Simulation summary

| Compound | Case | Method | Wiberg bond order of the Ti–O(carboxyl) bond | WBI of the Ti–N bond to the ligand's amino group | Minimum titanium–hydroxide Wiberg bond index | Largest Ti–hydroxide Wiberg bond order | WBI for the Ti–O_water bond |
|---|---|---|---|---|---|---|---|
| aqueous [Ti(C5H8NO2)(OH)3(H2O)] | distorted octahedral, singlet, ligand bound by 1 amine N and 1 carboxyl O; ligand, in any protonation state: L-prolinate | ωB97M-V/SMD//B3LYP-D4 with no outer waters | 0.49 | 0.34 | 0.93 | 0.98 | 0.21 |